monoclinic In6NP2Ti6 (space group C2/m)
functional: r2SCAN meta-GGA
unit cell dimension a: 5.762 angstrom
unit-cell parameter b: 9.965 angstrom
length of lattice vector c: 10.11 angstrom
volumetric mass density: 6.127 g/cm3
avg. NN distance rNN: 2.438 angstrom
∠(a, c) of the conventional cell: 100.9 degrees